When cod/Rh(100) (1.82 nm² cell, cod: 1,5-cyclooctadiene) is calculated with rev-vdW-DF2 (remark: not checked against measurements; a forced packing, past saturation), the mean adsorption energy per adsorbate (negative if bound) (4.4 per nm²) is -0.32 eV and the mean adsorption energy per adsorbate (negative if bound) (5.0 per nm²) is 0.83 eV. We ran r2SCAN+rVV10 on manganese at an interstitial site in AlSb (#216) (remark: a lower state may be missing) and found that its unpaired electrons (charge +2) is 5, its unpaired electrons (charge +1) is 4, its local moment on the Mn atom (charge +2, in its PAW sphere) is 4.16 μB and its local moment on the Mn atom (charge +1, in its PAW sphere) is 3.74 μB. We ran r2SCAN+rVV10 with HSE06 band edges + a hydrogenic model with r2SCAN's band mass on a lithium substitutional on gallium in zinc-blende GaSb (remark: an unsure finite-size correction; spin-orbit coupling matters here, and is left out) and found that its transition level above valence band (0/-1) is 0.02 eV, its transition level below conduction band (0/-1) is 0.86 eV, its transition level above valence band (-1/-2) is 0.06 eV and its transition level below conduction band (-1/-2) is 0.81 eV. In the lab, GaSb (F-43m) shows a defect level above the valence band of 0.1 eV (for Li, 300 K, acceptor, electrical measurements). We ran RPBE on Al diffusion along the Σ19 (116)[1-10] symmetric tilt grain boundary in bcc Mo (remark: the same calculation in r2SCAN missed its lab check; may depend on the cell's width; a lower path may exist) and found that its migration barrier of the pair of substitutional Al and a vacancy on Mo sites (along [33-1]) is 2.43 eV. We ran BEEF-vdW on rev-vdW-DF2 geometries on an ordered monolayer of the sulfonic acid C12H26O3S (R-SO3H → RSO3* + ½ H2, R = dodecyl) on bare Ag(111) (4.63 molecules per nm², 1 per cell) (remark: this kind of calculation missed its lab check; such changes were mostly too negative) and found that its change in work function on coating is -0.87 eV. When the reaction Ge-Ge + H2O → Ge-OH + H-Ge of one molecule with one Ge-Ge bond in GeSe with an amorphous structure (2.59 Å bond (chosen for low TS and low product), Ge attacked with 2 Se and 1 Ge neighbours, leaving Ge with 3 Se and 1 Ge neighbours at 107°, 116° and 122° to the bond) is calculated with r2SCAN+rVV10 (remark: barely checked against measurements; a learned potential made the glass; probably about 0.2 eV too low, to judge by coupled cluster on molecules; the highest of 2 saddles), the transition-state energy (relative to the free gas and the empty glass) is 0.41 eV and the activation barrier (from the molecule's lowest state beside the bond) is 0.48 eV. We ran PBE0-D3(BJ)/SMD//B3LYP-D4 on the aqueous cleavage of the Si-N bond of SiF3-N(SiH3)2 (a cluster model of silicon nitride) by OH⁻ (4 further explicit waters, etchant at 1 mol/L, associative path) (remark: this method missed its lab check; no saddle was found, so a constrained structure stands in for it; in ωB97M-V/SMD it lies below a neighboring minimum, so is no barrier from that side) and found that its Gibbs energy of the first transition state relative to the separated reactants (Si-O forms, 25 °C) is 34.1 kJ/mol. When SiCl4 adsorbed on Si-terminated IrSi(011) (axes b < a < c) with 5.1 F per nm² adsorbed beforehand (supercell area of 1.57 nm²) is calculated with rev-vdW-DF2, the net Bader charge on the adsorbate is 0.07 e, the work function change on adsorption is -0.35 eV and the highest harmonic wavenumber of the adsorbate is 603 cm-1. We ran HSE06 ΔSCF on r2SCAN geometries on a Zn atom (neighbours O at 1.95, 2.03, 2.03 and 2.09 Å; nearest metal Zn at 2.86 Å; 3.27 Å from the defect) at an O vacancy (charge +2; the missing O was bonded to 1 In and 3 Zn; nearest metals Zn at 1.6 Å, Zn at 2.2 Å, Zn at 2.2 Å, In at 3.2 Å and In at 3.3 Å) in amorphous InZnO_x (In/Zn = 1/2) (remark: not checked against measurements; a learned potential made the glass; includes a lasting rearrangement of the glass; without the cell's charged background, about 0.2 eV higher per unit of positive charge) and found that its core-level Zn 2p binding-energy shift (relative to its element's mean in the defect-free film) is 0.37 eV. When chd adsorbed on Ru(0001) precovered with 1.3 PhEt per nm² (1.59 nm² cell, PhEt: ethylbenzene, chd: 1,3-cyclohexadiene) is calculated with rev-vdW-DF2 (remark: this method missed its lab check on clean surfaces), the adsorption energy (negative if bound) is -2.02 eV. When a complex of a titanium substitutional on magnesium and a magnesium vacancy in MgO (#225) (lowest-energy structure taken separately for each charge) is calculated with DFT-HSE06 (remark: the supercell may bias an open shell's anisotropy; not checked against measurements), the transition level above the valence band top at a hydrostatic volume change of -1.5% (-1/-2) is 5.909 eV, the transition level above the valence band top at a hydrostatic volume change of +1.5% (-1/-2) is 5.759 eV, the transition level above the valence band top at -2% biaxial strain in the (001) plane in the most favourable orientation (-1/-2) is 5.912 eV, the transition level above the valence band top at +2% biaxial strain in the (001) plane in the most favourable orientation (-1/-2) is 5.688 eV, the transition level above the valence band top at -1% strain under uniaxial stress along [110] in the most favourable orientation (-1/-2) is 5.829 eV and the transition level above the valence band top at +1% strain under uniaxial stress along [110] in the most favourable orientation (-1/-2) is 5.760 eV. When an added O atom (bonded to 1 Hf at 2.07 Å and 4 Ta at 2.16 to 2.64 Å; 0.9 Å outside the electrode's outer plane) at O on N's site (0.9 Å outside the electrode's outer plane) in a stack of amorphous HfO2 layer between (001)-oriented TaN electrodes with an additional 4.8 oxygen atoms per square nanometre is calculated with LAK ΔSCF on r2SCAN geometries (remark: atoms' shifts narrowly missed their lab check; one small model of the interface; the stack has a lower, rebuilt form; the shift's zero is unsure by a few tenths of an eV), the core-level O 1s binding-energy shift (relative to the mean line 3 to 5.5 Å from the metal in the amorphous HfO2 without the defect) is -0.10 eV.